[r2SCAN] amorphous InGaZnO4 (cooled at 3 K/ps), 11 O atoms (those within 4 Å of the defect) at interstitial H (charge -1; as H on metal; nearest metals Zn at 1.5 Å, Ga at 2.5 Å, Ga at 2.7 Å, In at 2.9 Å and Ga at 3.0 Å) (remark: not checked against measurements; a learned potential made the glass; usually not the lowest form at this charge; includes a lasting rearrangement of the glass; without the cell's charged background, about 0.2 eV higher per unit of positive charge): mean initial-state O 1s binding-energy shift (relative to the same atoms without the defect) = 0.05 eV